DFT results

MgIr2Ga2 (P4/mbm, no. 127) / LDA / cell volume per atom 14.7 Å³/atom
Sm2NiZnO6 (C2/m, no. 12) / PET-OMat-S (machine-learned potential) / cell volume per atom 11.4 Å³/atom